First-principles data

CoC4N2H4Cl2 (space group Cmmm) | r2SCAN+rVV10 | mean Bader charge (Co): 1.28 e | mean Bader charge (C): 0.55 e | mean Bader charge (N): -1.32 e | mean Bader charge (H): 0.12 e | mean Bader charge (Cl): -0.67 e
triclinic NH4Li(NH3)4PNH2S3·NH3 (space group P-1) | r2SCAN+rVV10 | nearest neighbours (N–H): 1.01 Å | nearest neighbours (P–N): 1.70 Å | nearest neighbours (P–S): 2.01 Å | nearest neighbours (Li–N): 2.05 Å
monoclinic LiCeI4 (space group P2/m) | r2SCAN+rVV10 | formation energy: -1.5 eV per atom
VRuIrZn (space group F-43m) | DFT-r2SCAN | formation energy: -0.5 eV per atom
tetragonal HfCo7 (space group P4/mmm) | DFT-r2SCAN | colour CIELAB (L*): 82 | colour CIELAB (a*): -1 | colour CIELAB (b*): 2 | colour CIELAB (C*): 2
NbSb3(PO4)6 (space group R3) | DFT-HSE06 | calculated band gap: 2.6 eV
monoclinic HfZrTiNi3PdAs4 (space group Pm) | DFT-r2SCAN | field gradient Vzz (Hf): 12.6 ×10²¹ V/m² | field gradient's asymmetry (Hf): 0.87 | quadrupole coupling size (Hf): 1024 MHz | highest NQR line (Hf): 202 MHz | field gradient Vzz (Zr): -3.81 ×10²¹ V/m² | field gradient's asymmetry (Zr): 0.35
cubic VMnPtGa (space group F-43m) | DFT-r2SCAN | states at Fermi level with spin-orbit coupling: 0.34 per eV per atom
Hf2Pt2GaSb (space group I-42d) | DFT-r2SCAN | electrons per atom (filled shells, Hf 5d): 2.9 | band centre from the valence band top (filled shells, Hf 5d): -2.60 eV | electrons per atom (filled shells, Pt 5d): 8.8 | band centre from the valence band top (filled shells, Pt 5d): -4.16 eV | electrons per atom (filled shells, Ga 4s): 1.2 | band centre from the valence band top (filled shells, Ga 4s): -6.46 eV
tetragonal Ti2IrB2 (space group P4/mbm) | DFT-r2SCAN | mean Bader charge (Ti): 1.55 e | mean Bader charge (Ir): -1.20 e | mean Bader charge (B): -0.95 e
monoclinic V(BF4)F (space group C2/c) | r2SCAN+U | electron mass (at 10° from the normal to the bc plane): 2.0 m_e | electron mass (along b): 2.2 m_e | electron mass (at 10° from c): 3.5 m_e
orthorhombic Fe3Ni3Pt2 (space group Pmmm) | DFT-r2SCAN | calculated band gap with spin-orbit coupling: 0.00 eV
orthorhombic BaAgAuZn2 (space group Imm2) | DFT-r2SCAN | mean Bader basin volume (Ba): 26.3 Å³ | mean Bader basin volume (Ag): 22.8 Å³ | mean Bader basin volume (Au): 28.1 Å³ | mean Bader basin volume (Zn): 18.9 Å³
monoclinic Ac2BiNiO6 (space group C2/m) | r2SCAN+U | magnetisation: 0.091 T | spin polarisation at Fermi level: -62 %
monoclinic Rh6IrCu (space group C2/m) | DFT-r2SCAN | electrons per atom (filled shells, Rh 4d): 8.2 | band centre from the Fermi level (filled shells, Rh 4d): -3.08 eV | electrons per atom (filled shells, Ir 5d): 7.8 | band centre from the Fermi level (filled shells, Ir 5d): -3.72 eV | electrons per atom (filled shells, Cu 3d): 9.7 | band centre from the Fermi level (filled shells, Cu 3d): -2.68 eV
hexagonal NdPdZn (space group P-62m) | DFT-r2SCAN | interband ε2 (3 eV): 10 | interband ε2 (5 eV): 5.9